{"compound": "La6In2Sb", "system": "(10-10) film, about 8 Å thick (on the ordered crystal's own axes)", "method": "HSE06", "DOS near EF (about ±0.2 eV) [states/eV per atom]": 1.315}
{"compound": "scandium silicide (Sc3Si5)", "space_group": "P1, no. 1", "system": "neutral missing Sc atom (VSc) (8-fold site), 32-atom cell, Si-rich", "method": "MACE-MPA-0 (machine-learned potential)", "E_f [eV]": 1.55}
{"compound": "intermetallic LuNi4Cd", "space_group": "F-43m, no. 216", "method": "PBEsol", "calculated energy band gap [eV]": 0.00}
{"compound": "rubidium oxide (RbO8)", "space_group": "C2/m, no. 12", "system": "neutral missing Rb atom (VRb), 36-atom cell", "method": "HISS", "DOS near EF (about ±0.4 eV) [states/eV per atom]": 0.188}
{"compound": "rubidium palladium fluoride (RbPdF6)", "space_group": "R-3m, no. 166", "system": "(11-20) surface, 11.6 Å film", "method": "HSE03", "remark": "doubtful: the cells may be in different spin or electronic states, so their differences needn't come from the stated change", "DOS near EF (about ±0.2 eV) [states/eV per atom]": 0.595}
{"compound": "RhSbS3", "system": "Ni substituting for Rh in a sheet, 1 in 8", "method": "HSE06+SOC", "calculated maximum bandgap in the neighbourhood of the Fermi energy [eV]": 0.762, "maximum site-projected spin moment [μB]": 1.494, "largest orbital moment magnitude on any atom [μB]": 0.155}
{"compound": "calcium rhodium nitride (CaRhN)", "space_group": "P4/mmm, no. 123", "system": "(110) surface, 12.6 Å film", "method": "r2SCAN", "mean nearest-neighbour distance [Å]": 2.083, "extent of the slab's atomic coordinates along the surface normal [Å]": 10.11, "separation of the closest pair of atoms [Å]": 1.872}
{"compound": "MoO2Cl2", "system": "F substituting for O (site 2 of 2) in a sheet, 1 in 8", "method": "PBEsol", "ionization potential [eV]": 6.24}
{"compound": "Hf4CN", "space_group": "Cmmm, no. 65", "system": "(010) surface, 15.1 Å film", "method": "HSE06", "remark": "doubtful: it includes the strain energy of another functional's geometry", "γ_surf [J/m^2]": 2.30}
{"compound": "intermetallic ZrIn2", "space_group": "I41/amd, no. 141", "system": "(001) surface, 6.8 Å film", "method": "HSE06", "remark": "doubtful", "DOS near EF (about ±0.2 eV) [states/eV per atom]": 0.404}
{"compound": "intermetallic Y3ScIr4", "space_group": "P4/mmm, no. 123", "method": "r2SCAN", "cell volume per atom [A^3/atom]": 19.0}
{"compound": "intermetallic Hf3RuCu2", "space_group": "P4/mmm, no. 123", "system": "(101) surface, 9.1 Å film", "method": "r2SCAN", "mean nearest-neighbour distance [Å]": 2.683, "extent of the slab's atomic coordinates along the surface normal [Å]": 8.001, "separation of the closest pair of atoms [Å]": 2.568}
{"compound": "FeSeS", "space_group": "P21/c, no. 14", "system": "P substituting for S (PS), 1 in 8", "method": "PBEsol", "substitution energy [eV]": 0.35}
{"compound": "magnesium cadmium telluride (Mg2Cd3Te5)", "space_group": "C2, no. 5", "system": "(100) surface, 15.3 Å film", "method": "HSE03", "EA [eV]": 4.06}
{"compound": "intermetallic MgLu3Rh3Cu2", "space_group": "Amm2, no. 38", "method": "PET-OMAD-S (machine-learned potential)", "Debye temperature from elastic constants [K]": 238.1}
{"compound": "palladium manganese telluride (Pd2MnTe4)", "space_group": "I41/amd, no. 141", "system": "Sb substituting for Te (SbTe), 1 in 16", "method": "BEEF-vdW", "DOS near EF (about ±0.4 eV) [states/eV per atom]": 0.644, "spin polarisation near the Fermi level [%]": -13.19, "total spin magnetic moment of the cell [μB]": 10.56, "maximum site-projected spin moment [μB]": 3.142}
{"compound": "VGe2O6", "space_group": "C2/c", "system": "(001) surface, 10.4 Å film", "method": "HSE12s", "magnetic moment per atom [μB per atom]": 0.11}
{"compound": "Hf4Cu4Sn2Si2As3P", "space_group": "Fmm2", "method": "r2SCAN", "Hf2Cu2SnSiAs2–Hf2Cu2SnSiP2 mixing energy (P-4m2 endmembers as reference) [meV per atom]": 2.419}
{"compound": "intermetallic Sc4RhPdGa2", "space_group": "R-3m, no. 166", "system": "W substituting for Sc (WSc) (next to 4 Ga, 3 Pd and 1 Rh), 1 in 16", "method": "PBEsol", "substitution energy [eV]": 2.36}
{"compound": "calcium rhodium platinum silicide (Ca2RhPt3Si4)", "space_group": "C222, no. 21", "system": "Sc substituting for Ca (ScCa), 1 in 6", "method": "HSE06", "DOS near EF (about ±0.4 eV) [states/eV per atom]": 0.279}
{"compound": "Ca2AsH", "space_group": "P4/nmm, no. 129", "system": "(100) surface, 8.7 Å film", "method": "GW (G0W0 from r2SCAN)", "calculated lowest direct band-gap energy E_dir [eV]": 2.969}
{"compound": "YAuCuSi2", "space_group": "I-4m2", "system": "(100) surface, 10.1 Å film", "method": "r2SCAN", "mean nearest-neighbour distance [Å]": 2.510, "extent of the slab's atomic coordinates along the surface normal [Å]": 8.580, "separation of the closest pair of atoms [Å]": 2.300}
{"compound": "Al6P5As", "space_group": "C2, no. 5", "method": "GFN1-xTB (tight binding)", "VRH shear modulus G [GPa]": 36.56, "Hill-averaged Young's modulus [GPa]": 93.34, "ω_max(Γ) of the simulation cell [cm⁻¹]": 395.1, "Poisson's ratio from the Hill-averaged bulk and shear moduli": 0.277, "estimated Vickers hardness (empirical correlation) [GPa]": 5.521, "longitudinal wave speed cL in a polycrystal [km/s]": 6.842}
{"compound": "palladium nickel telluride (Pd2NiTe2)", "space_group": "Ibam, no. 72", "system": "(010) surface, 11.3 Å film", "method": "HISS", "DOS near EF (about ±0.2 eV) [states/eV per atom]": 0.382}
{"compound": "intermetallic Hf2Pt9Ga", "space_group": "P4/mmm, no. 123", "system": "neutral missing Pt atom (VPt) (site 2 of 4), 24-atom cell", "method": "r2SCAN+SOC", "DOS near EF (about ±0.4 eV) [states/eV per atom]": 0.369}
{"compound": "intermetallic Mg4Ag5Zn", "space_group": "P4/mmm, no. 123", "system": "(110) surface, 4.6 Å film", "method": "PET-OMat-S (machine-learned potential)", "γ_surf [J/m^2]": 0.75}
{"compound": "Ga8TeSe6S", "space_group": "P3m1, no. 156", "system": "neutral missing Ga atom (VGa) (site 6 of 8), 48-atom cell", "method": "HSE06+D3(BJ)", "calculated maximum bandgap in the neighbourhood of the Fermi energy [eV]": 0.663, "calculated electronic gap between occupied and empty levels [eV]": 0.000}
{"compound": "intermetallic Y2Ni2Cu3", "space_group": "C2/m, no. 12", "system": "(100) surface, 4.4 Å film", "method": "HSE06", "work function [eV]": 2.95}
{"compound": "intermetallic Ca2Ag6Zn", "space_group": "P-3m1, no. 164", "method": "r2SCAN", "length of lattice vector a [Å]": 5.915, "c-axis length [Å]": 6.100, "density [g/cm³]": 7.122, "mean nearest-neighbour distance [Å]": 2.757, "separation of the closest pair of atoms [Å]": 2.647}
{"compound": "Ta4CuGa", "space_group": "I422", "system": "Ni substituting for Cu, 1 in 4", "method": "LDA", "DOS near EF (about ±0.4 eV) [states/eV per atom]": 0.780}
{"compound": "PdCoNiAuIn6", "space_group": "Pm, no. 6", "method": "BEEF-vdW", "R(589 nm) [%]": 60.70, "optical constant n at 589 nm": 3.462, "extinction coefficient k at 589 nm": 3.915, "optical constant n at 193 nm": 0.887, "extinction coefficient k at 193 nm": 1.980}
{"compound": "Ti2NbSi6", "space_group": "C222", "method": "PBEsol", "remark": "without LO-TO splitting", "maximum zone-center phonon frequency (no LO-TO splitting) [cm⁻¹]": 403}